DFT results

Ba2PbO4(001)/NbRuSb(100) interface by r2SCAN+rVV10 => work of separation 2.57 J/m², shortest distance across the interface 1.91 angstrom, interface dipole potential step ΔV -1.79 eV